Computed values

Calculations on CrSe2 (space group R3m) (at 600 K) with r2SCAN+rVV10 yield a median mean free path of heat-carrying phonons of 43 nm, a median vg of heat-carrying phonons of 2.6 km/s and a median τph (heat carriers) of 13 ps.